DFT results

crystal, space group, case, measured, functional, remark, result
O8Pb3Sb2, C2/m, -, -, HSE06+BSE, -, refractive index n at 589 nm with electron-hole interaction 2.592
LuAg4, I4/m, -, -, BEEF-vdW, -, formation energy -0.18 eV per atom
MgO2Zn, I-42d, -0.75% biaxial strain in the (001) plane, Mg0.5Zn0.5O (alloy): band gap = 4.5 eV (film), DD-RSH-CAM, -, computed E_g 5.39 eV
Pt2SiY, P6_3/mmc, -, -, rMS-RPBEl, -, computed E_g 0.00 eV
LuCu2O4, I41/a, +1% uniaxial strain along [001], -, PBEsol+DMFT, -, long-time d-shell moment in the paramagnet (maximum over sites) 0.332 Bohr magnetons; largest instantaneous d-shell magnetic moment 0.863 Bohr magnetons; ratio of the quasiparticle effective mass to the band mass 2.099
AsAuCa, P-6m2, -, -, DFT-r2SCAN, -, formation energy -0.96 eV per atom
O3W, R-3c, -, O3W (monoclinic): band gap = 2.6 eV (approximate value), DFT (LDA), -, computed E_g 0.94 eV
Ge7Si, P-4m2, -, -, DFT-r2SCAN, -, atomic volume 22.4 A^3/atom
BaCa2FInO4, I4/mcm, on the lattice of BaCa2GaO4F, -, DFT-PBEsol, -, computed lowest direct bandgap 3.387 eV
tetrataenite (FeNi), -, +2.25% shear strain between [001] and [100], -, PBEsol+DMFT, -, long-time d-shell moment in the paramagnet (maximum over sites) 2.080 Bohr magnetons; largest instantaneous d-shell magnetic moment 2.501 Bohr magnetons
Cu3Mo2Pt6W, Cmmm, -1% biaxial strain in the (001) plane, -, DFT-r2SCAN, -, cell parameter a 3.876 Å; length of lattice vector b 11.61 Å; c-axis length 7.569 Å; theoretical density 16.94 g/cm^3; average nearest-neighbour interatomic distance 2.685 Å; minimum distance from W to its nearest neighbors 2.739 Å
Ni2NpSi2, I4/mmm, -, -, HLE17, -, D(E) averaged from about 0.4 eV below to about 0.4 eV above E_F 1.057 states/eV per atom; maximum spin magnetic moment on a single atom 4.214 Bohr magnetons
SeSn2Te, Pmn2_1, +0.8% uniaxial strain along [100], -, r²SCANh, -, computed E_g 0.99 eV
AuNi2Te6, P-31m, -, -, DFT-HSE06, -, atomic volume 23.8 A^3/atom
HLaO2, P2_1/m, -, -, HISS, -, computed E_g 6.23 eV
Ta8CoPd3, P4/mmm, -, -, DFT-r2SCAN, doubtful: it includes the strain energy of another functional's geometry, formation energy -0.15 eV per atom